r2SCAN meta-GGA gives IrCu (space group I41/amd) a mass per unit volume of 16.36 g/cc, an average distance from each atom to its closest neighbor of 2.634 Å, an a of 3.743 Å, a c-axis lattice parameter of 7.412 Å and an average Cu-site bond length (12 nearest neighbors) of 2.638 Å.